Crystal & Symmetry & Theory & V/N [Å3/atom] \\
\hline
In1 P1 Rh2 & Pmmn & r2SCAN meta-GGA & 16.3 \\